{"compound": "rhombohedral GeBi2Te4", "space_group": "R-3m, rhombohedral", "method": "HSE06", "calculated min. direct gap [eV]": 1.035, "expt.": "band gap = 0.23 eV"}
{"compound": "tetragonal B2NP", "space_group": "I-42d, tetragonal", "method": "PBEsol", "calculated min. direct gap [eV]": 2.205}
{"compound": "triclinic AuGaSe2", "space_group": "P1, triclinic", "method": "HSE06+D3(BJ)", "calculated min. direct gap [eV]": 1.764}
{"compound": "Cd2MgSTe2", "space_group": "Imm2", "method": "evGW0@r2SCAN", "calculated min. direct gap [eV]": 1.997}
{"compound": "trigonal SrPbHg2O2S2", "space_group": "P3m1, trigonal", "method": "rev-vdW-DF2", "calculated min. direct gap [eV]": 1.026}
{"compound": "trigonal CsKPdC2", "space_group": "P3m1, trigonal", "method": "DSH", "calculated min. direct gap [eV]": 3.410}
{"compound": "KNaS", "space_group": "P63/mmc", "method": "PBEsol", "calculated min. direct gap [eV]": 2.274}
{"compound": "Cu3VS2Te2", "space_group": "Cmm2", "method": "DD-RSH-CAM", "calculated min. direct gap [eV]": 1.696}